DFT results

| formula | system | theory | remark | result |
|---|---|---|---|---|
| reaction Al(N(CH3)2)3* → Al(N(CH3)2)2* + N(CH3)2* on Al/Ni-terminated NiAl(110) precovered with 21.9 Ni per nm² | slab area 1.64 × 10⁻¹⁴ cm² per cell | rev-vdW-DF2 | this method missed its lab check on clean surfaces' barriers; the program warned about an electronic state | activation barrier from the adsorbed reactant 0.48 eV; energy of the transition state relative to the gas-phase reactant -3.11 eV; energy of the transition state less that on the clean surface, both relative to the gas -1.23 eV |
| surface step SiH3N(CH3)2* → SiH2N(CH3)2* + H* on the Ni termination of δ-Ni2Si(100) (cell axes b < a < c) covered beforehand with 2.9 PF3 per nm² | slab area 1.05 × 10⁻¹⁴ cm² per cell | optB88-vdW//rev-vdW-DF2 | the same calculation in rev-vdW-DF2 missed its lab check on clean surfaces' barriers; the layer rearranges into a higher form than its reference, and a lower one may exist; an adsorbed state may be short-lived; it may split as it lands | activation barrier from the adsorbed reactant 0.14 eV |
| bond-breaking step AlH(CH3)2I* → AlH(CH3)I* + CH3* on η2-CuAl(001) (b < c < a) terminated in Al/Cu | - | RPBE//rev-vdW-DF2 | the saddle is mainly another motion than the bond's breaking | activation barrier from the adsorbed reactant 0.86 eV |
| *SiBr3CH3 → *SiBr2CH3 + *Br on Mo5Si3(110) (Si-terminated) | - | RPBE//rev-vdW-DF2 | an adsorbed state has a lower form, perhaps behind a barrier; DFT didn't follow the whole path; the reactant is unbound in this method, so this means little | activation barrier from the adsorbed reactant 0.83 eV |